gaseous AlH2I, name: dihydridoiodoaluminium; binary-encounter-Bethe (BEB) theory on Hartree-Fock orbitals with an ωB97M-V threshold (remark: not checked against measurements); electron-impact TICS at 70 eV 9.06 Å²; electron-impact TICS at 100 eV 8.21 Å²; electron-impact TICS at 200 eV 5.87 Å²; electron-impact TICS at 500 eV 3.18 Å²; electron-impact TICS at 1000 eV 1.86 Å²
gaseous Ir(OMe)3, name: trimethoxoiridium; binary-encounter-Bethe (BEB) theory on Hartree-Fock orbitals with an ωB97M-V threshold (remark: not checked against measurements; Hartree-Fock's electronic state may differ from DFT's); electron-impact TICS at 70 eV 17.9 Å²; electron-impact TICS at 100 eV 17.9 Å²; electron-impact TICS at 200 eV 14.9 Å²; electron-impact TICS at 500 eV 9.12 Å²; electron-impact TICS at 1000 eV 5.61 Å²
gaseous Si(nBu)F2, name: butyldifluorosilicon; binary-encounter-Bethe (BEB) theory on Hartree-Fock orbitals with an ωB97M-V threshold (remark: not checked against measurements); electron-impact TICS at 70 eV 14.3 Å²; electron-impact TICS at 100 eV 14.3 Å²; electron-impact TICS at 200 eV 11.8 Å²; electron-impact TICS at 500 eV 7.13 Å²; electron-impact TICS at 1000 eV 4.38 Å²
gaseous GaHEt2, name: diethylhydridogallium; binary-encounter-Bethe (BEB) theory on Hartree-Fock orbitals with an ωB97M-V threshold (remark: not checked against measurements); electron-impact TICS at 70 eV 14.8 Å²; electron-impact TICS at 100 eV 14.3 Å²; electron-impact TICS at 200 eV 11.4 Å²; electron-impact TICS at 500 eV 6.82 Å²; electron-impact TICS at 1000 eV 4.20 Å²
gaseous Pb(OH)3, name: trihydroxolead; binary-encounter-Bethe (BEB) theory on Hartree-Fock orbitals with an ωB97M-V threshold (remark: not checked against measurements; too low, as an outer core shell is left out); electron-impact TICS at 70 eV 8.48 Å²; electron-impact TICS at 100 eV 8.55 Å²; electron-impact TICS at 200 eV 7.16 Å²; electron-impact TICS at 500 eV 4.39 Å²; electron-impact TICS at 1000 eV 2.70 Å²
gaseous FeMe2, name: dimethyliron; binary-encounter-Bethe (BEB) theory on Hartree-Fock orbitals with an ωB97M-V threshold (remark: not checked against measurements; Hartree-Fock's electronic state may differ from DFT's); electron-impact TICS at 70 eV 9.70 Å²; electron-impact TICS at 100 eV 9.45 Å²; electron-impact TICS at 200 eV 7.64 Å²; electron-impact TICS at 500 eV 4.64 Å²; electron-impact TICS at 1000 eV 2.87 Å²
gaseous AlMe2(NSi2H6), name: (disilylamido)dimethylaluminium; binary-encounter-Bethe (BEB) theory on Hartree-Fock orbitals with an ωB97M-V threshold (remark: not checked against measurements); electron-impact TICS at 70 eV 18.6 Å²; electron-impact TICS at 100 eV 17.7 Å²; electron-impact TICS at 200 eV 13.5 Å²; electron-impact TICS at 500 eV 7.70 Å²; electron-impact TICS at 1000 eV 4.61 Å²
gaseous nPrSH, name: 1-propanethiol; binary-encounter-Bethe (BEB) theory on Hartree-Fock orbitals with an ωB97M-V threshold (remark: not checked against measurements); electron-impact TICS at 70 eV 12.0 Å²; electron-impact TICS at 100 eV 11.6 Å²; electron-impact TICS at 200 eV 9.00 Å²; electron-impact TICS at 500 eV 5.18 Å²; electron-impact TICS at 1000 eV 3.12 Å²
gaseous AsPhCl2, name: dichloro(phenyl)arsine; binary-encounter-Bethe (BEB) theory on Hartree-Fock orbitals with an ωB97M-V threshold (remark: not checked against measurements); electron-impact TICS at 70 eV 21.5 Å²; electron-impact TICS at 100 eV 20.7 Å²; electron-impact TICS at 200 eV 16.2 Å²; electron-impact TICS at 500 eV 9.35 Å²; electron-impact TICS at 1000 eV 5.64 Å²
gaseous GeEt4, name: tetraethylgermane; binary-encounter-Bethe (BEB) theory on Hartree-Fock orbitals with an ωB97M-V threshold (remark: not checked against measurements); electron-impact TICS at 70 eV 26.3 Å²; electron-impact TICS at 100 eV 25.3 Å²; electron-impact TICS at 200 eV 19.7 Å²; electron-impact TICS at 500 eV 11.4 Å²; electron-impact TICS at 1000 eV 6.85 Å²
gaseous RhH3, name: rhodium trihydride; binary-encounter-Bethe (BEB) theory on Hartree-Fock orbitals with an ωB97M-V threshold (remark: not checked against measurements; Hartree-Fock's electronic state may differ from DFT's); electron-impact TICS at 70 eV 7.38 Å²; electron-impact TICS at 100 eV 7.21 Å²; electron-impact TICS at 200 eV 5.85 Å²; electron-impact TICS at 500 eV 3.52 Å²; electron-impact TICS at 1000 eV 2.16 Å²
gaseous GeH3(NHtBu), name: (tert-butylamino)germane; binary-encounter-Bethe (BEB) theory on Hartree-Fock orbitals with an ωB97M-V threshold (remark: not checked against measurements); electron-impact TICS at 70 eV 17.2 Å²; electron-impact TICS at 100 eV 16.6 Å²; electron-impact TICS at 200 eV 13.0 Å²; electron-impact TICS at 500 eV 7.56 Å²; electron-impact TICS at 1000 eV 4.56 Å²
gaseous BiF2, name: bismuth difluoride; binary-encounter-Bethe (BEB) theory on Hartree-Fock orbitals with an ωB97M-V threshold (remark: not checked against measurements); electron-impact TICS at 70 eV 5.55 Å²; electron-impact TICS at 100 eV 5.63 Å²; electron-impact TICS at 200 eV 4.80 Å²; electron-impact TICS at 500 eV 3.01 Å²; electron-impact TICS at 1000 eV 1.88 Å²
gaseous RuClBr2, name: dibromochlororuthenium; binary-encounter-Bethe (BEB) theory on Hartree-Fock orbitals with an ωB97M-V threshold (remark: not checked against measurements; Hartree-Fock's electronic state may differ from DFT's); electron-impact TICS at 70 eV 14.6 Å²; electron-impact TICS at 100 eV 14.0 Å²; electron-impact TICS at 200 eV 10.9 Å²; electron-impact TICS at 500 eV 6.36 Å²; electron-impact TICS at 1000 eV 3.84 Å²
gaseous GaCp, name: (cyclopentadienyl)gallium; binary-encounter-Bethe (BEB) theory on Hartree-Fock orbitals with an ωB97M-V threshold (remark: not checked against measurements); electron-impact TICS at 70 eV 14.1 Å²; electron-impact TICS at 100 eV 13.6 Å²; electron-impact TICS at 200 eV 10.8 Å²; electron-impact TICS at 500 eV 6.46 Å²; electron-impact TICS at 1000 eV 3.99 Å²
gaseous GaMe(NCO), name: (isocyanato)(methyl)gallium; binary-encounter-Bethe (BEB) theory on Hartree-Fock orbitals with an ωB97M-V threshold (remark: not checked against measurements); electron-impact TICS at 70 eV 9.79 Å²; electron-impact TICS at 100 eV 9.78 Å²; electron-impact TICS at 200 eV 8.16 Å²; electron-impact TICS at 500 eV 5.11 Å²; electron-impact TICS at 1000 eV 3.22 Å²